Simulation summary

Crystal	Space group	Case	Functional	Remark	Conduction-band effective mass [mₑ]
hexagonal KSrCO3F	P-6m2, #187	+0.75% uniaxial strain along [0001]	PBEsol	-	0.61
monoclinic TaNbO5	Pm, #6	+2% uniaxial strain along [001], other dimensions held	PBEsol	doubtful	0.70
monoclinic SnZnO2	Cm, #8	-	LDA	-	0.65
orthorhombic ordered W0.25Mo0.75Se2	Pmm2, #25	-	GFN1-xTB (tight binding)	doubtful	1.11
BiScO3	Pnma	+3% uniaxial strain along [100], other dimensions held	PBEsol	-	0.55
triclinic Cd4SnGeSi2N8	P1, #1	on the lattice of Zn4SnGeSi2N8	PBEsol	-	0.25
Zn4Se3Te	Cm	-	PBE	-	0.08
RbNaO8Br2	R3m	-	PBE+D3(BJ)	-	0.70